Computed values

Calculations on AuPbY₂ (P2₁/m) with r2SCAN meta-GGA yield a mean distance from Au to its 9 nearest neighbours of 3.124 Å.